Calculated properties

Task: estimate the HSE06 result for Ra3VO5 [I4/mcm].
Answer: calculated energy band gap 2.58 eV

Q: What does HSE06 give for rhombohedral MgGeF$_{6}$ [R$\bar{3}$]?
A: The calculated energy band gap is 8.73 eV.

Task: estimate the HSE06 result for rhombohedral CsPb$_{2}$O$_{4}$ [R3m].
Answer: calculated energy band gap 2.75 eV

Q: What does HSE06 give for orthorhombic NaCoPu$_{2}$N$_{4}$ [Cmcm]?
A: The calculated energy band gap is 0.27 eV.